DFT results

crystal & case & functional & remark & longest carbon-fluorine bond length in the adsorbate [Å] \\
\hline
Cu(hfac)2 adsorbed on Al-terminated θ-CuAl2(001) precovered with 21.9 Cu per nm² & 1.83 nm² cell, hfac: hexafluoroacetylacetonate & rev-vdW-DF2 & the surface itself rearranges; the layer rearranges into a lower form than its reference; it may split as it lands; the layer is metastable & 1.36 \\